Calculated properties

amorphous SiO2 after drying, with exposed, strained Si and a free OH coverage of 1.4 per nm², reaction MoOCl4 → MoOCl2* + Cl* + Cl* (in which further bonds part too, opening one of the surface's Si-O bonds), 1.45 nm² cell, gas at 10 Pa
functional: transition-state theory on HSE06-D3(BJ)//r2SCAN+rVV10
remark: r2SCAN+rVV10 missed its lab check on sticking probabilities; a lower path may exist; one patch of a glass that a learned potential made; the slab has a lower form; with estimated vibrations
lg(k/s⁻¹) for the reaction starting from the adsorbed state, 250 °C: 12.1